[r²SCAN] Co₄Fe₂CGe₂ (I4/mmm, No. 139), (101)-oriented surface, film 12.4 angstroms in thickness: density of states N(E) averaged over approximately EF ± 0.2 eV = 0.808 states/eV per atom, degree of spin polarisation around EF = -42.20 %, maximum spin magnetic moment on a single atom = 2.557 μB
[LDA] Nb₃Ta₄ (R3̄m, No. 166), (0001)-oriented surface, film 6.6 angstroms in thickness: density of states N(E) averaged over approximately EF ± 0.2 eV = 1.050 states/eV per atom